Computed values

Compound & Space group & System & Theory & Remark & Effective activation energy for diffusion along c via the Ca antisite-vacancy pair at 300 °C (formation + migration) [eV] \\
\hline
calcium disilicide & No. 166 & Si excess of 0.2 at.% & RPBE + dilute-defect thermodynamics & the same calculation in r2SCAN missed its lab check on diffusion in compounds; a lower path may exist; may not be converged with the cell's size & 8.06 \\